Calculated properties

tetragonal Mn₃Si₄ (space group I4/mmm) by r²SCAN -> volume per atom 10.8 Å³ per atom
Ga3AlSb4 (space group Amm2) by HSE06 -> volume per atom 29.0 Å³ per atom
hexagonal Hf₄N₂AsTe (space group P-6m2) by HSE06 -> volume per atom 16.0 Å³ per atom
monoclinic Nb₅V (space group C2/m) by r2SCAN+SOC -> volume per atom 17.3 Å³ per atom